Computed values

- one boron atom incorporated on the silicon sublattice in the outermost plane of the silicon-terminated (021) face of ZrSi2, axes c < a < b: RPBE on rescaled rev-vdW-DF2 geometries (remark: the same calculation in rev-vdW-DF2 missed its lab check on pure metals) substitution energy of B for Si (B referenced to gas-phase BH3 minus 3/2 H2, Si to solid Si) 0.37 eV, segregation energy relative to the equivalent site 5.6 Å below the surface (negative if this site is favored) 0.61 eV
- Sb in place of one W atom 5.1 Å below the Si-terminated tetragonal WSi2(112) surface: r2SCAN+rVV10 on rescaled rev-vdW-DF2 geometries (remark: the same calculation in rev-vdW-DF2 missed its lab check on pure metals) substitution energy of Sb for W (Sb referenced to gas-phase SbH3 minus 3/2 H2, W to solid W) 4.35 eV
- arsenic incorporated substitutionally at one site in the highest atomic plane of the stepped iridium (211) surface: RPBE on rescaled rev-vdW-DF2 geometries (remark: the same calculation in rev-vdW-DF2 missed its lab check on pure metals) substitution energy of As for Ir (As referenced to gas-phase AsH3 minus 3/2 H2, Ir to solid Ir) -2.02 eV, segregation energy relative to the equivalent site 4.6 Å below the surface (negative if this site is favored) -3.23 eV
- Ge in place of one Al atom in the top plane of the Al/Co-terminated CoAl(110) surface: r2SCAN+rVV10 on rescaled rev-vdW-DF2 geometries (remark: the same calculation in rev-vdW-DF2 missed its lab check on pure metals; the slab may have a lower magnetic state) ΔE_sub (Ge from Ge(s), Al to Al(s)) -0.09 eV, segregation energy relative to the equivalent site 4.1 Å below the surface (negative if this site is favored) -1.02 eV
- F in place of one Si atom 0.3 Å below the Si-terminated C49-TiSi2(021) surface, axes a < c < b, F relaxes off the site: BEEF-vdW on rescaled rev-vdW-DF2 geometries (remark: the same calculation in rev-vdW-DF2 missed its lab check on pure metals; the real surface would probably be partly covered by its own adatoms) F-for-Si substitutional energy with μ(F) = E(HF, gas) − ½E(H2, gas) and μ(Si) = E(solid Si) per atom -0.98 eV, segregation energy relative to the equivalent site 5.1 Å below the surface (negative if this site is favored) -3.23 eV
- Ta_Ni in δ-Ni2Si(100) (Ni-terminated, 0.7 Å below the surface), b < a < c setting: RPBE on rescaled rev-vdW-DF2 geometries (remark: the same calculation in rev-vdW-DF2 missed its lab check on pure metals; the clean slab may be magnetic; a host atom moved far off its site) Ta-on-Ni substitutional formation energy E_form with chemical potentials from the elemental solids (Ni ferromagnetic) 1.44 eV
- Zn replacing one Si atom in the outermost atomic layer of the Si-terminated (112) surface of tetragonal MoSi2: BEEF-vdW on rescaled rev-vdW-DF2 geometries (remark: the same calculation in rev-vdW-DF2 missed its lab check on pure metals) ΔE_sub (Zn from Zn(s), Si to Si(s)) 0.02 eV, segregation energy relative to the equivalent site 4.4 Å below the surface (negative if this site is favored) -1.26 eV
- one phosphorus atom incorporated on the aluminum sublattice in the outermost plane of the aluminum-terminated (110) face of Al3Ti: r2SCAN+rVV10 on rescaled rev-vdW-DF2 geometries (remark: the same calculation in rev-vdW-DF2 missed its lab check on pure metals) substitution energy of P for Al (P referenced to gas-phase PH3 minus 3/2 H2, Al to solid Al) -1.15 eV, segregation energy relative to the equivalent site 5.4 Å below the surface (negative if this site is favored) -0.73 eV
- single Br dopant replacing a host atom 2.5 Å under the Mo(111) surface: r2SCAN+rVV10 on rescaled rev-vdW-DF2 geometries (remark: the same calculation in rev-vdW-DF2 missed its lab check on pure metals) Br-for-Mo substitutional energy with μ(Br) = E(HBr, gas) − ½E(H2, gas) and μ(Mo) = E(solid Mo) per atom 4.57 eV, segregation energy relative to the equivalent site 5.2 Å below the surface (negative if this site is favored) 0.27 eV
- Zn substituting for one Si atom at a depth of 4.1 Å in Si-terminated NbSi2(10-12): rev-vdW-DF2 (remark: this method missed its lab check on pure metals) ΔE_sub (Zn from Zn(s), Si to Si(s)) 1.13 eV
- substitutional C at a lattice site 4.5 Å below the stepped Rh(211) surface, carbon relaxes away from the ideal site: RPBE on rescaled rev-vdW-DF2 geometries (remark: the same calculation in rev-vdW-DF2 missed its lab check on pure metals) C-on-Rh formation energy E_form (chemical potentials: gas-phase CH4 − 2 H2 for C, elemental solid for Rh) 3.56 eV
- substitutional Zn at the Ta site 1.3 Å below the Al-terminated Al3Ta(110) surface, zinc relaxes away from the ideal site: r2SCAN+rVV10 on rescaled rev-vdW-DF2 geometries (remark: the same calculation in rev-vdW-DF2 missed its lab check on pure metals) ΔE_sub (Zn from Zn(s), Ta to Ta(s)) 1.67 eV, segregation energy relative to the equivalent site 4.0 Å below the surface (negative if this site is favored) -0.53 eV
- P_Ta in ε-TaN(10-11) (N termination, site depth 3.3 Å): r2SCAN+rVV10 on rescaled rev-vdW-DF2 geometries (remark: the same calculation in rev-vdW-DF2 missed its lab check on pure metals) substitution energy of P for Ta (P referenced to gas-phase PH3 minus 3/2 H2, Ta to solid Ta) 4.23 eV
- Ge_Co defect 3.0 Å beneath the Co/Si-terminated (100) surface of CoSi: r2SCAN+rVV10 on rescaled rev-vdW-DF2 geometries (remark: the same calculation in rev-vdW-DF2 missed its lab check on pure metals; the slab may have a lower magnetic state; the clean slab may be magnetic; metastable, as a structure with a displaced host atom lies over 1 eV lower) Ge-on-Co substitutional formation energy E_form with chemical potentials from the elemental solids (Co ferromagnetic) 2.95 eV
- Rh in place of one Al atom in the top plane of the Al-terminated θ-CuAl2(001) surface, Rh relaxes off the site: rev-vdW-DF2 (remark: this method missed its lab check on pure metals) ΔE_sub (Rh from Rh(s), Al to Al(s)) -0.70 eV, segregation energy relative to the equivalent site 4.7 Å below the surface (negative if this site is favored) 0.13 eV
- germanium replacing one silicon atom in the topmost atomic plane of the cobalt/silicon-terminated (110) surface of CoSi2: r2SCAN+rVV10 on rescaled rev-vdW-DF2 geometries (remark: the same calculation in rev-vdW-DF2 missed its lab check on pure metals) ΔE_sub (Ge from Ge(s), Si to Si(s)) 0.12 eV, segregation energy relative to the equivalent site 3.8 Å below the surface (negative if this site is favored) -0.60 eV